r2SCAN on HSE06 geometries gives In on P's site in zinc-blende InP (F-43m) (charge +1, spin 3/2, about Td symmetry, nucleus: In with 3 P at 2.54 Å and 1 In at 2.84 Å, 2.84 Å from the atom with the most spin, mean of 4 alike) (remark: the isotropic part lacks core polarization; in a test radical the isotropic part was over 25% off the all-electron value) an isotropic hyperfine coupling constant a_iso for ¹¹⁵In of 103 MHz and an anisotropic ¹¹⁵In hyperfine interaction constant b (A∥ = a + 2b) of 33.8 MHz.
r2SCAN+rVV10//rev-vdW-DF2 predicts that *CH₃OH → *CH₂OH + *H on CO*-precovered Mo(110), 12.5 CO* nm⁻² (slab area 1.12 × 10⁻¹⁴ cm² per cell) (remark: the same calculation in rev-vdW-DF2 missed its lab check on clean surfaces' barriers) has an activation energy (Ea) relative to the adsorbed reactant state of 1.05 eV, a reverse activation barrier from the separately adsorbed products of 0.99 eV, an ETS relative to the gas-phase reactant of 0.11 eV and a change in transition-state energy from the clean surface, with both energies relative to the gas of 0.36 eV.